Computed values

compound	system	method	remark	adsorption energy for molecular (undissociated) adsorption, negative if favorable [eV]
bare W(110)	HfCl4 adsorbed on a full inhibitor layer of 1,3-dimethylimidazol-2-ylidene (bound by IMe → C5H7N2* + ½ H2; 3.4 per nm²), less one molecule per cell,, 1.48 nm² cell	r²SCAN+rVV10	not checked against measurements; a better pose may have been missed	-0.66